Computed values

Task: estimate the rev-vdW-DF2 result for O adsorbed on Sc-terminated ScSi(010) (axes c < a < b, 1.7 O atoms/nm², most stable site).
Answer: largest displacement of a host atom 0.47 Å and strain energy of the host lattice 1.15 eV

Q: What does rev-vdW-DF2 give for subsurface H interstitial in Ti(0001) (1.9 H atoms/nm², most stable site 2.15 to 4.3 Å deep) (remark: magnetic, but relaxed without spin)?
A: The largest displacement of a host atom is 0.07 Å and the strain energy of the host lattice is 0.04 eV.

Task: estimate the rev-vdW-DF2 result for the saddle point for F migration into the Si/Ti-terminated (0001) surface of Ti5Si3 (the most weakly bound atom of an adsorbed layer of 10.4 F atoms/nm² (5 per cell), with the others left on the surface, between its most stable site up to 2.15 Å deep and that 2.15 to 4.3 Å deep).
Answer: largest displacement of a host atom (in the cell, from all its F atoms together) 0.58 Å and strain energy of the host lattice (in the cell, from all its F atoms together) 2.34 eV

Q: What does rev-vdW-DF2 give for atomic F on the Mo(100) surface (1.3 F atoms/nm², most stable site)?
A: The largest displacement of a host atom is 0.10 Å and the strain energy of the host lattice is 0.07 eV.

Q: What does rev-vdW-DF2 give for the saddle point for B migration into the Si/Ti-terminated (210) surface of TiSi (axes b < c < a, 1.0 B atoms/nm², between its most stable site on the surface and that up to 2.15 Å deep) (remark: the saddle leads to a state with a displaced host atom)?
A: The largest displacement of a host atom is 0.62 Å and the strain energy of the host lattice is 1.05 eV.